optB86b-vdW gives C42H24N16Se2 [P-1] (remark: doubtful: it includes the strain energy of another functional's geometry) a formation energy of 0.16 eV per atom.
vdW-DF-cx gives BaAu3Ni2 [P6/mmm] a formation energy of -0.24 eV per atom.
r2SCAN gives In7GaP5As3 [P3m1] a formation energy of -0.37 eV per atom.
r2SCAN gives UNiP2 [P4/nmm] (remark: doubtful) a formation energy of -0.93 eV per atom.
MACE-MPA-0 (machine-learned potential) gives Sr2Au3Ag4 [Fmmm] a formation energy of -0.36 eV per atom.
MACE-MPA-0 (machine-learned potential) predicts that Y3Co7Cu2 [R-3m] has a formation energy of -0.16 eV per atom.
PBEsol predicts that Nb5Mn4Co [P4/mmm] has a formation energy of -0.13 eV per atom.
LDA predicts that MnAgTl2Te4 [I-42m] (remark: doubtful: it includes the strain energy of another functional's geometry) has a formation energy of 0.05 eV per atom.
LDA predicts that Mg4Pd3Cd [R-3m] (remark: doubtful: it includes the strain energy of another functional's geometry) has a formation energy of -0.57 eV per atom.
N12 gives UPS [I4/mmm] a formation energy of -1.25 eV per atom.
LDA predicts that Cu2Te [P21/c] has a formation energy of 0.03 eV per atom. In experiments on Cu2Te (hexagonal, P6/mmm), the formation enthalpy is -41.8 kJ/mol, or -0.144 eV/atom (298 K).
PBEsol gives Ba5Ga5Al [P-6m2] a formation energy of -0.37 eV per atom.
N12 gives ZrTiNi2Si2 [P-4m2] a formation energy of -0.83 eV per atom.
HSE06 predicts that In3AsSb2 [P-3m1] (P3m1 ordering, 33% unlike pairs) (remark: doubtful: it includes the strain energy of another functional's geometry) has a formation energy of -0.03 eV per atom.
PET-OMat-S (machine-learned potential) gives Ti4TaCrGe4 [P3m1] a formation energy of 0.14 eV per atom.
HSE06 predicts that Sc2IrNi2Pt [C2/c] (remark: doubtful: it includes the strain energy of another functional's geometry) has a formation energy of -0.77 eV per atom.
LDA predicts that CrFe2Ru [P4mm] (remark: not the ground state; doubtful: it includes the strain energy of another functional's geometry) has a formation energy of 0.13 eV per atom.
RPA@r²SCAN predicts that Zr4RuNi [P4/mmm] has a formation energy of -0.32 eV per atom.
WC predicts that Rb2GeBr4 [I4/mmm] has a formation energy of -1.53 eV per atom.
LDA gives Fe2Pd6CuAg [Cm] (remark: doubtful: it includes the strain energy of another functional's geometry) a formation energy of 0.00 eV per atom.
vdW-DF-cx gives RbYIn2I6 [R3] (remark: doubtful: it includes the strain energy of another functional's geometry) a formation energy of -1.39 eV per atom.
N12 predicts that Nb2CuAl3 [R-3m] has a formation energy of -0.42 eV per atom.
r2SCAN predicts that LiHfRhPb [F-43m] has a formation energy of -0.54 eV per atom.
PET-OMat-S (machine-learned potential) gives InAl2BSb4 [P-4m2] a formation energy of 0.13 eV per atom.